Simulation summary

Crystal; Space group; System; Theory; Remark; Result
β-Si3N4(0001) surface with 6.0 NH2/nm² and 6.0 NH/nm²; -; reaction N-H* + HfCp(NMe2)3 → N-Hf(NMe2)3* + CpH (first ligand exchange), 1.50 nm² cell; transition-state theory on rev-vdW-DF2//r²SCAN+rVV10; "r2SCAN+rVV10 missed its lab check on barriers; a higher saddle may lie on the way"; "log10 of the rate constant in s⁻¹ from the adsorbed state at 100 °C -12.4; log10 of the rate constant in s⁻¹ from the adsorbed state at 200 °C -7.0; log10 of the rate constant in s⁻¹ from the adsorbed state at 300 °C -3.5; log10 of the rate constant in s⁻¹ from the adsorbed state at 400 °C -1.0"
m-HfO2 (-111) slab in vacuum (P21/c, 2 cation layers); -; with 4 H2O taken up on each face per 44 Å² cell; one-shot HSE06 on r²SCAN+rVV10 orbitals and geometries; "not checked against measurements; some molecules are loosely bound and turn easily; sensitive to the arrangement of H; the k-mesh can miss a band edge"; "ionization energy averaged over both surfaces 6.23 eV; mean electron affinity of the two faces 0.65 eV; calculated band-gap energy (counting any surface states) 5.6 eV"
Si-O hydrolysis step in acidic wet etching of low-k OSG (modeled by the Si(CH3)2(OH)-OSiH3 cluster) with aqueous H3O⁺; -; 3 further explicit waters, etchant at 1 mol/L, associative path; ωB97M-V/C-PCM//B3LYP-D4; "this method missed its lab check; the change with temperature is unreliable; probably too high, as the hydronium must stay beside the bond"; "lg(k/s⁻¹) per bond from Eyring theory at 80 °C and c(etchant) = 1 mol/L -3.5; lg(k/s⁻¹) per bond from Eyring theory at 160 °C and c(etchant) = 1 mol/L -2.3"
an adlayer of atomic O on Al/Ir-terminated IrAl(110); -; 1.02 nm² cell; rev-vdW-DF2; -; "surface work function at 1.0 adsorbates/nm² 5.27 eV; average Bader charge per adsorbate at a coverage of 1.0 nm⁻² -1.44 e; surface work function at 3.9 adsorbates/nm² 5.46 eV; average Bader charge per adsorbate at a coverage of 3.9 nm⁻² -1.45 e; surface work function at 5.9 adsorbates/nm² 5.69 eV; average Bader charge per adsorbate at a coverage of 5.9 nm⁻² -1.43 e"
IGZO; P2/m; Au on the Ga site, Ga and Zn ordered in rows, charge +1, spin 1/2, about Cs symmetry; HSE; -; "spin population summed over all Au atoms 0.24 electrons; spin population summed over all Ga atoms -0.01 electrons; spin population summed over all In atoms 0.00 electrons; spin population summed over all O atoms 0.74 electrons; spin population summed over all Zn atoms 0.03 electrons"
indium phosphide; F-43m; P vacancy at the intrinsic stacking fault on (111), charge +1, relative to its site in the bulk on the polar fault's lower-energy side; HSE06 on r²SCAN geometries (VASP); "not checked against measurements; the reference site may not be converged; a lower structure may be missing; uncertain by about 0.005 eV from the potential step across the fault"; "E_site (hexagonal stacking, 0.4 Å from the fault midplane toward the anion face) -0.099 eV; segregation energy in a hexagonally stacked layer 3.0 Å from the fault centre towards the cation face -0.040 eV"
[SbCl2(OH)(H2O)](aq); -; seesaw, singlet; ωB97M-V/SMD//B3LYP-D4 with no outer waters; -; "highest occupied orbital eigenvalue εH -9.901 eV; E(LUMO) (may correspond to a diffuse state) 0.371 eV; solvation free energy (continuum model) -85.9 kJ mol⁻¹; dipole magnitude 8.53 D"
amorphous mixed oxide of indium, gallium and zinc in the atomic proportions 1:3:2; -; "Ga atom (bonded to 4 O; 3.40 Å from the defect) at an O vacancy holding one H (charge -1; as H on metal; the missing O was bonded to 2 Ga and 1 Zn; nearest metals Zn at 1.2 Å, Ga at 1.8 Å, Ga at 2.2 Å, Zn at 3.1 Å and Zn at 3.6 Å)"; LAK on r²SCAN geometries; "such values missed their lab check; a learned potential made the glass; metals trap two of the electrons, and in HSE06 such forms are almost never as stable as charge +1; includes a lasting rearrangement of the glass"; NQCC C_Q for Ga-71 11.8 MHz
dissociation of adsorbed N2 into 2 adsorbed N atoms on Rh(111) at an O precoverage of 9.9 nm⁻²; -; 1.01 nm² cell; rev-vdW-DF2; "the barrier may be too high, as the path starts above the reactants' lowest state; the layer rearranges into a higher form than its reference, and a lower one may exist; the search may have missed a lower arrangement of the layer"; "transition-state N–N bond length for the bond being broken 1.78 Å; ν_imag of the transition state (magnitude, slab frozen) 606 cm-1; net Bader charge of the adsorbate at the transition state -0.90 e; zero-point vibrational energy correction to the forward reaction barrier -0.02 eV"
GaAs (F-43m) at a substitutional Zn doping level of 3.4×10²⁰ cm⁻³ (Ga-site dopant fraction x = 1.56%); -; periodic array of neutral dopants, at the undoped r2SCAN lattice, no spin-orbit coupling; r²SCAN; not checked against measurements; "energy of the L valley above the CBM (undoped) 0.410 eV; L-valley energy shift with respect to the CB edge due to doping -0.003 eV"
gas-phase reaction Hf(NEtMe)4 → HfH(NEtMe)3 + MeN=CHMe; -; -; r²SCAN-D4//PBE0-D3(BJ); "not checked against measurements; the saddle lies below the separated products"; enthalpy of activation at 298 K (one step) 160.2 kJ mol⁻¹
clean (10-10) surface of wurtzite ZnO; -; "surface Zn atom (bonded to 3 O, and to O of the adsorbate; 0.1 Å above the adsorbate-free surface's top heavy atom; one of 2 alike) beside the adsorbed product of the step MoO2Cl* → MoO2* + Cl* (earlier: MoO2Cl2 dissociates at its bond to Cl), coverage 0.75 per nm²"; r²SCAN+rVV10; the product may have lower forms; "Zn-O bond length (min) 1.87 Å; largest bond length d(Zn–O) 2.06 Å; interatomic distance of the Zn-O bond (substrate to adsorbate) 1.95 Å"
CH3C(O)NCH adsorbate on Ni(111); -; -; rev-vdW-DF2; -; intramolecular C–O bond length of the adsorbed species 1.25 Å
silicon; -; Os in an interstitial position, charge +1, spin 1/2, about D2d symmetry; r²SCAN on HSE06 geometries; sensitive to the k-mesh; "spin population summed over all Os atoms 0.40 electrons; spin population summed over all Si atoms 0.61 electrons"
gaseous MoH(O)(SiH3O)I2; -; -; ωB97X-D3(BJ); -; electric dipole magnitude 2.23 D
bare W(110); -; Mo atom (bonded to 5 Cl, and to 2 W of the surface) of intact adsorbed MoCl5, coverage 0.88 per nm²; r²SCAN on r²SCAN+rVV10 geometries; "may be in another magnetic state; at best metastable, as a reacted form is lower"; "ground-state partial charge on Mo from Bader analysis 1.13 e; Mo Bader charge (core-hole state, incl. hole charge) 0.73 e; ΔN_Bader of the adsorbate (core-hole state minus ground state, overestimates charge transfer) 1.21"
LiPt; P-6m2; (11-20) top surface, current in that plane and perpendicular to [0001], single crystal with fully diffuse surfaces; r²SCAN + a Boltzmann size-effect model; "not checked against measurements; its bulk resistivity comes from a calculation that missed its lab check"; "square-wire resistivity at 295 K and 5 nm linewidth 15.1 micro-ohm cm; square-wire resistivity at 295 K and 10 nm linewidth 9.14 micro-ohm cm; square-wire resistivity at 295 K and 20 nm linewidth 6.10 micro-ohm cm"
neutral Zn atom interacting with a neutral Os atom in vacuum; -; lowest electronic state found, spin-unrestricted; scalar-relativistic r²SCAN; -; "spin-squared expectation value ⟨S²⟩ at 0.8 Å 0.00; spin-squared expectation value ⟨S²⟩ at 0.9 Å 0.00; spin-squared expectation value ⟨S²⟩ at 1 Å 0.00; spin-squared expectation value ⟨S²⟩ at 1.1 Å 0.00; spin-squared expectation value ⟨S²⟩ at 1.2 Å 0.00; spin-squared expectation value ⟨S²⟩ at 1.3 Å 0.00"
an adlayer of C6H6 on Al-terminated Al3Ti(110); -; 1.4 nm² cell; optB88-vdW//rev-vdW-DF2; not checked against measurements; "average adsorption energy per adsorbate at a coverage of 0.7 nm⁻² (negative if bound) -0.59 eV; average adsorption energy per adsorbate at a coverage of 1.4 nm⁻² (negative if bound) -0.60 eV; average adsorption energy per adsorbate at a coverage of 2.1 nm⁻² (negative if bound) -0.61 eV"
gaseous MgCpH; -; name: (cyclopentadienyl)hydridomagnesium; B2GP-PLYP-D3(BJ)//ωB97X-D3(BJ); "not checked against measurements; more diffuse functions might bind the anion more; the ion is at best metastable"; "adiabatic electron affinity Eea -0.23 eV; vertical electron detachment energy of the anion 0.19 eV"
an O vacancy near the interface of amorphous Al2O3 on amorphous InGaZn4O7; -; 2.2 Å into the amorphous InGaZn4O7 from interface 1, at a site bonded to 4 Zn; r²SCAN; "one site in one model; the glass itself may hold the carrier; a lower structure may be missing; the same calculation in HSE06 missed its lab check"; thermodynamic transition level ε(+2/0) relative to the valence band maximum of amorphous InGaZn4O7 0.98 eV
aq. H2O2 oxidation of SiHF2-GeH3 (Si-Ge bond, SiGe cluster model); -; 3 further explicit waters, etchant at 1 mol/L, multistep oxidation; r²SCAN-D4/SMD//B3LYP-D4; "this method missed its lab check; ωB97M-V's barriers for Ge and SiGe are far above those from measured etch rates"; "Gibbs energy of activation at 25 °C taken as the largest increase from the reactants or any preceding minimum 24.9 kJ mol⁻¹; lg(k/s⁻¹) per bond from Eyring theory at 25 °C and c(etchant) = 1 mol/L 8.4"
bare Cu2O(111) surface; -; ordered monolayer of the alcohol C4H10O (R-OH → RO* + H*, R = butyl, H* on a surface anion), 4.84 molecules per nm², 3 per cell; optB88-vdW on rev-vdW-DF2 geometries; "not checked against measurements; a non-stoichiometric surface may be more stable; not every molecule is bonded to the surface; protons moved, so the layer isn't quite the equation's product; includes a rearrangement of the surface"; per-molecule reaction energy ΔEr (from the uncoated surface and gaseous reactant, ΔEr < 0 favorable) -1.46 eV
bixbyite indium oxide; -; N–N complex (N_O–N_O), charge +3, spin 1/2, about C1 symmetry, nucleus: In with 5 O at 2.08 to 2.17 Å, 2.75 Å from the atom with the most spin; HSE; the isotropic part lacks core polarization; "isotropic part of the ¹¹⁵In hyperfine interaction 21.6 MHz; anisotropic ¹¹⁵In hyperfine interaction constant b (A∥ = a + 2b) 2.53 MHz"